crystal & space group & method & result \\
\hline
Ga$_2$Ag$_5$ & C2/c & r2SCAN meta-GGA & worst-axis resistivity scaling figure of merit ρ$_0$ × λ 13.8 ×10⁻¹⁶ Ω m² \\
C16H18N2 & P-1 & r²SCAN+rVV10 & valence-band separation E$_{v1}$ − E$_{v2}$ 0.07 eV \\
W$_3$Ta$_4$ & Cm & r2SCAN meta-GGA & average interband contribution to Im(ε) in the 800–2500 nm range 38 \\
MgCdMnF6 & P-31c & r²SCAN+U & electron density-of-states effective mass 0.54 m_0; 300 K effective density of conduction-band states N$_C$ 1e+19 cm⁻³; ΔE to next CB (same spin) 1.49 eV; DOS effective mass m*$_{DOS}$ (holes) 33 m_0; VB effective density of states at 300 K 4.7e+21 cm⁻³; separation of the two highest valence bands in the VBM spin channel 0.00 eV \\